{"compound": "V2Ru3Ge2", "space_group": "R3m", "method": "TM", "electronic DOS in a window of about ±0.4 eV centered on the Fermi energy [states/eV per atom]": 0.275}
{"compound": "Ti10VCr", "space_group": "P-62m", "system": "2:2 superlattice", "method": "r²SCAN", "electronic DOS in a window of about ±0.4 eV centered on the Fermi energy [states/eV per atom]": 1.241, "spin polarisation of the electronic states near the Fermi level [%]": 14.67, "maximum site-projected spin moment [Bohr magnetons]": 3.326}